Simulation summary

r2SCAN predicts that an O atom (neighbours Ga at 1.90 Å (which has 4 O), Ga at 1.91 Å (4 O), Zn at 2.11 Å (5 O), In at 2.27 Å (5 O)) in InGaZnO$_{4}$ quenched into the amorphous state at 270 K ps⁻¹ (sample 7, generated by quenching, no defect introduced) (remark: not checked against measurements; a learned potential made the glass) has an initial-state O 1s binding-energy shift (relative to its element's mean in the defect-free film) of 0.36 eV.
r2SCAN gives an O atom (of a hydroxyl; neighbours Ga at 1.93 Å (which has 4 O), In at 2.28 Å (6 O); H at 1.010 Å; 1.01 Å from the defect) at interstitial H (charge +1; as a hydroxyl; nearest metals Ga at 2.4 Å, In at 2.7 Å, Ga at 2.8 Å, In at 2.8 Å and In at 2.8 Å) in amorphous multicomponent oxide with In, Ga and Zn cations in a mole ratio of 4:2:3 (remark: not checked against measurements; a learned potential made the glass; without the cell's charged background, about 0.2 eV higher per unit of positive charge; with the core hole its sign may differ) an initial-state O 1s binding-energy shift (relative to its element's mean in the defect-free film) of 0.93 eV and an initial-state O 1s binding-energy shift (relative to the same atom without the defect) of 1.05 eV.
r2SCAN predicts that an O atom (bonded to 1 In and 2 Ga; 3.87 Å from the defect) at interstitial H (charge +1; as a hydroxyl; nearest metals Ga at 2.5 Å, Ga at 2.5 Å, Ga at 2.7 Å, Ga at 2.7 Å and Ga at 2.8 Å) in amorphous In-Ga-Zn oxide (In:Ga:Zn = 1:4:1) (remark: not checked against measurements; a learned potential made the glass; without the cell's charged background, about 0.2 eV higher per unit of positive charge; with the core hole its sign may differ) has an initial-state O 1s binding-energy shift (relative to its element's mean in the defect-free film) of 0.33 eV and an initial-state O 1s binding-energy shift (relative to the same atom without the defect) of 0.14 eV.
r2SCAN predicts that an O atom (bonded to 3 Ga; to 2 Ga without the defect; 3.29 Å from the defect) at an O vacancy (charge +2; the missing O was bonded to 2 In and 2 Ga; nearest metals In at 2.1 Å, Ga at 2.4 Å, Ga at 2.5 Å, In at 2.5 Å and Ga at 3.6 Å) in amorphous In-Ga-O with In:Ga = 1:2 (remark: not checked against measurements; a learned potential made the glass; without the cell's charged background, about 0.2 eV higher per unit of positive charge; with the core hole its sign may differ) has an initial-state O 1s binding-energy shift (relative to its element's mean in the defect-free film) of -0.17 eV and an initial-state O 1s binding-energy shift (relative to the same atom without the defect) of 0.14 eV.